Calculations on the band of the scissor of NH2 bonded to Si (4 modes per cell) at the reacting site before the step N-H* + SiMe3(NMe2) → N-SiMe3* + HNMe2 on a-Si3N4 with 4.3 NH2 sites/nm² and 4.3 NH sites/nm² (slab model with a cell area of 1.2 nm²) with rev-vdW-DF2 (remark: such values missed their lab check in r2SCAN+rVV10; one small patch, and a learned potential made the glass) yield an ω_harm (intensity-weighted mean) of 1506 cm-1.
Calculations on the band of the symmetric Ru-C stretch of C bonded to O and Ru (one mode per cell) at the reacting site before the step O-Ru(C5H5)(CO)2* + H2O → O-Ru(OH)(CO)2* + CpH (earlier: RuCpEt(CO)2 binds at O-H and loses Et as C2H6) on SiO2(101) (α-cristobalite, 4.9 single silanols/nm²) (slab model with a cell area of 1.6 nm²) with PBEsol (remark: such values missed their lab check in r2SCAN+rVV10; less sure, as it couples to atoms that were held) yield a wave number (harmonic) of 505 cm-1.